At the HSE level, CuLi6F12 [R-3] shows a theoretical minimum vertical gap between the valence and conduction bands of 0.06 eV.
According to r²SCAN, Zn2Mg4Y [Cmmm] has a density of states at the Fermi level of 0.40 per eV per atom.